Crystal; Space group; System; Theory; Remark; Energy of formation [eV/atom]
Cs2ClBr; P4mm, no. 99; -; rSCAN; doubtful: it includes the strain energy of another functional's geometry; -2.13
Sc2GaN3; P-3m1, no. 164; -; LDA; -; -1.70
weberite Na2CoFeF7; Imma, no. 74; -; PBE+U; -; -2.74
Pt3Se4Te2; -; sheet; PET-MAD-S 1.6 (machine-learned potential); doubtful: it includes the strain energy of another functional's geometry; -0.42
Cs2Ba2Cl3Br3; Pmm2, no. 25; -; PBEsol; -; -2.23
SnHgSeTe; Pm; -; PET-MAD-S 1.6 (machine-learned potential); doubtful: it includes the strain energy of another functional's geometry; -0.21
LiCuTa2O6; R3, no. 146; -; r2SCAN; doubtful: it includes the strain energy of another functional's geometry; -2.57
SnCdS2; P4/mmm, no. 123; -; PET-MAD-S 1.6 (machine-learned potential); -; -0.55
WSiO4; Pnna, no. 52; -; LDA; -; -2.33
FeNiO2; C2/m, no. 12; -; PBE; doubtful: it includes the strain energy of another functional's geometry; -0.70
InGaSbAs; R3m; -; PBE; -; -0.13
CdHgSSe; Pmm2; -; MS2; -; -0.36
BaPbZr2O6; Amm2; -; PBEsol; -; -2.96
delafossite AuAlO2; R-3m, no. 166; initially R-3m; AM05; doubtful: it includes the strain energy of another functional's geometry; -1.87
La2TiMnO6; P4/mmm, no. 123; -; r2SCAN; doubtful: it includes the strain energy of another functional's geometry; -3.27
Cd2OTe; P3m1, no. 156; -; RPBE; -; -0.48